DFT results

PET-OMat-S (machine-learned potential) gives the (001) MoFeGe2 surface [P21] (slab thickness = 9.8 Å) a surface energy of 1.81 J/m².
PBE+D3(BJ) predicts that an atomically thin sheet of Hf3SSe5 [Cm] (2-layer) has a cleavage energy of 0.44 J/m².
DFT-PBEsol predicts that the (001) BiPb surface [Fm-3m] (slab thickness = 6.4 Å) (remark: doubtful) has a density of states within about 0.2 eV of the Fermi level of 0.620 states/eV per atom.
DFT-PBEsol predicts that the (11-20) ScLiTe2 surface [R3m] (slab thickness = 9.2 Å) has an ionization potential of 4.77 eV.